Simulation summary

r2SCAN meta-GGA gives an O atom (bonded to 2 In and 1 Ga; 3.13 Å from the defect) at an O vacancy holding one H (charge -1; as H on metal; the missing O was bonded to 2 In and 1 Zn; nearest metals In at 1.9 Å, Zn at 2.2 Å, In at 2.2 Å, Ga at 3.3 Å and Ga at 3.6 Å) in amorphous InGaZnO4 (remark: not checked against measurements; a learned potential made the glass; it may ionize in a larger cell; metals trap two of the electrons, and in HSE06 such forms are almost never as stable as charge +1; includes a lasting rearrangement of the glass; without the cell's charged background, about 0.2 eV higher per unit of positive charge; with the core hole its sign may differ) an initial-state O 1s binding-energy shift (relative to its element's mean in the defect-free film) of -0.13 eV and an initial-state O 1s binding-energy shift (relative to the same atom without the defect) of -0.20 eV.